Task: estimate the HSE06 result for tetragonal ordered In₀.₅Al₀.₅S (No. 140).
Answer: HSE06 Fermi surface complexity factor for electrons 2, HSE06 conduction-band effective mass in the light-mass direction 0.06 m0, maximum eigenvalue of the electron effective mass tensor at the HSE06 level 0.49 m0, assured electron Fermi-surface complexity factor Nv*K* at the HSE06 level 2, assured electron density-of-states effective mass (HSE06) 0.23 m0 and min[E_CB2(k) − E_CB1(k)] for k near the CBM (HSE06, up to 5 eV) 3.25 eV

Q: What does r2SCANh give for monoclinic VAlO₄ (No. 12)?
A: The high-frequency dielectric constant is 4.40, the lowest optical phonon frequency at Γ is 141 cm⁻¹, the wavenumber of the highest vibrational mode at the Brillouin zone center with TO–LO splitting is 1107 cm⁻¹, the static birefringence Δn(0) is 2.15 and the lowest polar transverse optical phonon frequency ωTO is 215 cm⁻¹.

Q: What does r2SCAN give for cubic MgK₆Br₆Cl₂ (No. 225)?
A: The cell volume per atom is 35.4 Å^3/atom.

Q: What does PBEsol give for rhombohedral TaCaN₂ (No. 166)?
A: The incompressibility is 215 GPa.